At the r2SCAN+rVV10 level, a top Hf atom (originally bonded to 5 F and 1 O) carrying 1 NH3 on amorphous HfO2 surface with an F coverage of 6.7 nm⁻² (simulation cell with a 1.19 nm² cross-section parallel to the surface) (remark: a state may be metastable; one patch of a glass that a learned potential made; the surface is metastable, as it has a lower form) shows a Hf Bader charge of 2.77 e, a combined Bader charge of the ligands of 0.14 e, an outward displacement of the Hf atom of -0.76 Å, a minimum Hf-surface bond length of 1.99 Å and a number of remaining Hf–surface bonds of 7.